First-principles data

* zincblende SiGe, silicon vacancy, an ordered alloy, charge -3, spin 1/2, about C2v symmetry, nucleus: Si with 4 Ge at 2.40 Å, 6.23 Å from the atom with the most spin, mean of 4 alike: PBEsol on HSE06 geometries net spin on the atom (in its Voronoi cell) 0.009 electrons